Computed values

* KYGeS4 (space group P2_1, #4): r2SCAN+rVV10 and r2SCAN (remark: signs depend on the cell's orientation) piezoelectric stress coefficient (e34) -0.06 C/m², piezoelectric stress coefficient (e36) 0.03 C/m²
* SiP2Se6 (space group R3, #146): r2SCAN+rVV10 and r2SCAN (remark: signs depend on the cell's orientation) piezoelectric stress coefficient (e11) 0.02 C/m², piezoelectric stress coefficient (e14) -0.04 C/m², piezoelectric stress coefficient (e15) 0.03 C/m², piezoelectric stress coefficient (e22) -0.15 C/m², piezoelectric stress coefficient (e31) -0.02 C/m², piezoelectric stress coefficient (e33) 0.02 C/m²
* Cu2InAlSe2S2 (space group C2, #5): r2SCAN meta-GGA (remark: signs depend on the cell's orientation) piezoelectric stress coefficient (e14) 0.01 C/m², piezoelectric stress coefficient (e16) -0.13 C/m², piezoelectric stress coefficient (e21) -0.20 C/m², piezoelectric stress coefficient (e22) 0.00 C/m², piezoelectric stress coefficient (e23) 0.19 C/m², piezoelectric stress coefficient (e25) 0.01 C/m²
* Ca5(BO3)3F (space group Cm): r2SCAN meta-GGA (remark: signs depend on the cell's orientation) piezoelectric stress coefficient (e31) 0.38 C/m², piezoelectric stress coefficient (e32) 0.37 C/m², piezoelectric stress coefficient (e33) 0.09 C/m², piezoelectric stress coefficient (e35) 0.10 C/m²